Si, Bi_Si–Te_Si center, charge 0, spin 1/2, about C3v symmetry, nucleus: Bi with 3 Si at 2.62 to 2.63 Å and 1 Te at 3.21 Å, part of the defect, 3.99 Å from the atom with the most spin by r2SCAN on HSE06 geometries (remark: probably depends on the cell's size; rough, as it's sensitive to the k-mesh; the isotropic part lacks core polarization) → isotropic hyperfine constant a_iso of bismuth-209 -37.5 MHz, anisotropic ²⁰⁹Bi hyperfine constant b (A∥ = a + 2b) 3.07 MHz
sinoite (Si2N2O), Bi_Si center, charge 0, spin 1/2, about C1 symmetry, nucleus: Bi with 1 O at 2.10 Å and 3 N at 2.10 to 2.12 Å, part of the defect, 2.1 Å from the atom with the most spin by PBEsol on HSE06 geometries (remark: the isotropic part lacks core polarization) → isotropic hyperfine constant a_iso of bismuth-209 17572 MHz, anisotropic ²⁰⁹Bi hyperfine constant b (A∥ = a + 2b) 54.0 MHz
bixbyite Y2O3, Bi_Y center, charge -3, spin 1/2, on the Y site with 6 O at a mean 2.28 Å, about C1 symmetry, nucleus: Bi with 2 O at 2.36 to 2.41 Å, part of the defect and with the most spin by HSE06 (remark: this charge is never the stable one; the isotropic part lacks core polarization) → isotropic hyperfine constant a_iso of bismuth-209 -1365 MHz, anisotropic ²⁰⁹Bi hyperfine constant b (A∥ = a + 2b) 624 MHz